Computed values

compound  space group  system  functional  remark  result
ErAl  Pbcm  -  r2SCAN  metallic, and in good metals electrons carry most of the heat  Pugh's ratio B/G 1.44; longitudinal speed of sound 4.38 km s⁻¹; shear sound velocity 2.63 km s⁻¹; average acoustic velocity 2.91 km s⁻¹; T_Debye 307 K; κL,min 0.67 W/mK
Ni₂RhZn  Cmmm  -  r2SCAN  -  site-averaged Ni spin moment (incl. induced contributions) 0.48 μ_B
BaPdPt₂Si₂  P3̄m1  -  r2SCAN  -  Ba 5d PDOS at EF (states/eV/Ba atom) 0.45; Pd 4d PDOS at EF (states/eV/Pd atom) 0.28; Pt 5d PDOS at EF (states/eV/Pt atom) 0.28; Si 3p PDOS at EF (states/eV/Si atom) 0.49
C₂₂H₂₆CdN₄O₆  C2  -  r²SCAN+rVV10  -  hull distance 134 meV/atom; cohesive energy per atom 4.85 eV/atom; mass per unit volume 1.72 g/cm3
In₄Te₃  Pnnm  -  r²SCAN+rVV10  -  11 component of the elastic stiffness tensor in Voigt notation 61.7 GPa; 12 component of the elastic stiffness tensor in Voigt notation 14.8 GPa; 13 component of the elastic stiffness tensor in Voigt notation 17.2 GPa; 22 component of the elastic stiffness tensor in Voigt notation 37.1 GPa; 23 component of the elastic stiffness tensor in Voigt notation 31.3 GPa; 33 component of the elastic stiffness tensor in Voigt notation 62.2 GPa
Sc₅Rh₄Au  P4/mmm  -  r2SCAN  -  ρλ along the worst axis 19.6 ×10⁻¹⁶ Ω m²
ZrTe3  P21/m  -  r²SCAN+rVV10  -  absorption cross section per particle volume (C_abs/V) for a small sphere immersed in water, 400 to 700 nm 11 μm²/μm³; absorption cross section per particle volume (C_abs/V) for a small sphere immersed in water, 700 to 1350 nm 4.8 μm²/μm³
La₄Pd₁₂Au  Im3̄m  -  r2SCAN  -  La 5d PDOS at EF (states/eV/La atom) 0.27; La 4f PDOS at EF (states/eV/La atom) 0.027; Pd 4d PDOS at EF (states/eV/Pd atom) 0.081; Au 5d PDOS at EF (states/eV/Au atom) 0.15
FrRb₂PdF₅  P4/mbm  -  r²SCAN with spin–orbit coupling  -  VB spin splitting 0.00 meV; valence-band spin-splitting strength αv 0.00 eV Å; spin splitting of the conduction band 0.00 meV; conduction band spin splitting parameter αc 0.00 eV Å
HoIrSi  Pnma  -  r2SCAN  -  EFG Vzz (Si) 1.83 ×10²¹ V/m²; silicon electric field gradient (EFG) asymmetry parameter 0.05
BiCrSe₂  R3̄m  -  r²SCAN+rVV10  -  net magnetic moment μ 0.00 Bohr magnetons per atom
Au6ZnSn2  Cmmm  119Sn Mössbauer spectrum  r2SCAN  -  tin isomer shift referenced to SnO₂ or CaSnO₃ 2.56 mm/s; quadrupolar splitting for Sn 0.53 mm/s; EFG Vzz (Sn) -6.25 ×10²¹ V/m²; tin electric field gradient (EFG) asymmetry parameter 0.43
AgAuZn₃  Cmcm  -  r2SCAN  -  absorption cross section per particle volume (C_abs/V) for a small sphere immersed in water, 400 to 700 nm 12 μm²/μm³; absorption cross section per particle volume (C_abs/V) for a small sphere immersed in water, 700 to 1350 nm 2.6 μm²/μm³
Zr₃NiIr₂Ga₂Al  Amm2  -  r2SCAN  -  ρλ along the worst axis 71.5 ×10⁻¹⁶ Ω m²
NaAtO₃  Pnma  -  r²SCAN shifted to the HSE06 gap with spin–orbit coupling  -  zero-frequency electronic refractive index 2.10; electronic dielectric constant 4.42; refractive index at a wavelength of 589 nm 2.18; long-wavelength birefringence 0.227; birefringence at 589 nm 0.262; constringence 20
La₂IrO₅  I4/m  -  r2SCAN  -  maximum spin moment within an atomic sphere 1.03 μ_B